We ran DFT-r2SCAN on an O atom (bonded to 1 In, 1 Ga and 2 Zn; to 1 In, 1 Ga and 1 Zn without the defect; 3.10 Å from the defect) at interstitial H (charge -1; as H on metal; nearest metals Zn at 1.7 Å, Zn at 1.8 Å, Ga at 3.3 Å, In at 3.5 Å and In at 3.6 Å) in low-density amorphous InGaZnO$_{4}$ (5.24 g/cm³) (remark: not checked against measurements; a learned potential made the glass; usually not the lowest form at this charge; includes a lasting rearrangement of the glass; without the cell's charged background, about 0.2 eV higher per unit of positive charge; with the core hole its sign may differ) and found that its initial-state O 1s binding-energy shift (relative to its element's mean in the defect-free film) is 0.41 eV and its initial-state O 1s binding-energy shift (relative to the same atom without the defect) is 0.56 eV.